Computed values

[Mn(C6H5O7)(OH)(H2O)4]²⁻ in aqueous solution, octahedral, sextet, ligand bound by 1 carboxyl O, protonated at alcohol O; ligand, in any protonation state: citrate
functional: ωB97M-V/SMD//B3LYP-D4 with 12 explicit outer waters
sum of IAO charges on the outer-shell water molecules: -0.57 e

α-cristobalite SiO2(101) slab with 4.9 single Si–OH groups per square nanometer of surface, reaction O-H* + Ge2H6 → O-GeH3* + GeH4 (first ligand exchange; GeH3 = germyl), 1.63 nm² surface cell
functional: transition-state theory on HSE06-D3(BJ)//r2SCAN+rVV10 with a CCSD(T) cluster correction
remark: r2SCAN+rVV10 missed its lab check on barriers
log10 of the gas-surface reaction rate per available site (s⁻¹) at a reactant partial pressure of 1 Torr and 100 °C: -22.5
log10 of the gas-surface reaction rate per available site (s⁻¹) at a reactant partial pressure of 1 Torr and 200 °C: -17.6
log10 of the gas-surface reaction rate per available site (s⁻¹) at a reactant partial pressure of 1 Torr and 300 °C: -14.3
log10 of the gas-surface reaction rate per available site (s⁻¹) at a reactant partial pressure of 1 Torr and 400 °C: -12.0
lg(k/s⁻¹) for passage over the barrier from the adsorbed state at 100 °C: -16.7
lg(k/s⁻¹) for passage over the barrier from the adsorbed state at 200 °C: -10.8

β-Si3N4(0001) slab covered with 6.0 F/nm² and 6.0 NH/nm², etch step (*N)2(*NH)SiF + FNO(g) → (*N)2SiF2 + *NH(NO) (FNO breaking the Si-N back bond (to *NH)), 1.50 nm² supercell
functional: r2SCAN+rVV10
remark: charges from the smooth valence density
total Bader charge of the gas-derived atoms in the adsorbed product state: -0.95 e

unsupported (110) nanosheet of 2 cation layers taken from the Pbcn polymorph of GeO2 (isostructural with α-PbO2), clean slab, indexed to a 4.3 × 5.3 × 4.8 Å bulk cell
functional: one-shot HSE06 on r2SCAN+rVV10 orbitals and geometries
remark: not checked against measurements; the k-mesh can miss a band edge
energy from the valence band maximum to the vacuum level (average of both surfaces): 8.98 eV
E_vac − E_CBM averaged over both faces: 5.06 eV
calculated energy gap (counting any surface states): 3.91 eV

amorphous oxide with a metal composition of In:Ga:Zn = 2:3:1, O atom (bonded to 1 In and 2 Ga; 3.34 Å from the defect) at an O vacancy holding one H (charge -1; as H on metal; the missing O was bonded to 2 In and 2 Ga; nearest metals In at 1.6 Å, In at 2.1 Å, Ga at 2.2 Å, Ga at 2.3 Å and Zn at 3.4 Å)
functional: HSE06 on r2SCAN geometries
remark: such values missed their lab check; a learned potential made the glass; metals trap two of the electrons, and in HSE06 such forms are almost never as stable as charge +1
¹⁷O C_Q: 3.73 MHz

Hf1 O4 Si1 in I4_1/amd, substitutional titanium impurity at the hafnium site paired with a substitutional nitrogen impurity at the oxygen site (TiHf–NO), charge 0, spin 1/2, about Cs symmetry, nucleus: O with 1 Si at 1.62 Å, 1 Hf at 2.09 Å and 1 Ti at 2.26 Å, 2.75 Å from the atom with the most spin, mean of 2 alike
functional: PBEsol on HSE06 geometries
isotropic hyperfine interaction with the oxygen-17 nucleus: -3.57 MHz
uniaxial hyperfine constant b of the oxygen-17 nucleus (A∥ = a + 2b): -3.42 MHz
quadrupolar coupling constant χ of oxygen-17: 2.85 MHz
net unpaired spin inside the atomic Voronoi polyhedron: 0.019 electrons

clean m-HfO2(001), O atom (bonded to 2 O) of intact adsorbed O3, coverage 0.95 × 10¹⁴ cm⁻²
functional: HSE06 ΔSCF on r2SCAN+rVV10 geometries
remark: not checked against measurements; the surface is metastable, as it has a lower form; at best metastable, as a reacted form is lower; a bond of the surface opens; less sure, as electrons probably drifted into a level that the hole pulls down
O 1s XPS binding-energy shift relative to O bonded to 2 O in O3 gas: -6.71 eV

otherwise hydrogen-covered silicon (001)-(2×1) surface, reaction SiH3Cl(g) → SiH2Cl* + H* (dissociative adsorption) at neighbouring atoms of two dimers in one row (bare Si and bare Si), surface cell area 2.36 nm²
functional: RPBE//r2SCAN+rVV10
remark: r2SCAN+rVV10 missed its lab check on barriers; a barrierless path may exist
activation energy from the adsorbed state: -0.03 eV
ΔE‡ measured from the infinitely separated reactants: 0.07 eV
reverse barrier height E_b,rev: 2.09 eV
effective energy barrier (largest climb from any state to any later state on the path): 0.10 eV